When monoclinic Hg2MgTe3 (Cc, No. 9) is calculated with QSGW with the vertex, the QP energy gap at the vertex-corrected QSGW level is 1.37 eV and the vertex-corrected QSGW direct band gap is 1.37 eV.
When orthorhombic AsGePZn (I2_12_12_1, No. 24) is calculated with HSE, the theoretical electronic band gap is 1.68 eV.
Experimentally, Pd2Si (P-62m) has a formation enthalpy of -240.2 kJ/mol. When tetragonal Pd2Si (dipalladium silicide) (I4/mmm, No. 139) is calculated with r²SCAN, the ΔHf is -0.62 eV/atom.
We ran r²SCAN on hexagonal Al5HO8 (P6_3mc, No. 186) and found that its depth of the in-gap state of the self-trapped hole is 2.41 eV and its hole self-trapping energy is 0.968 eV.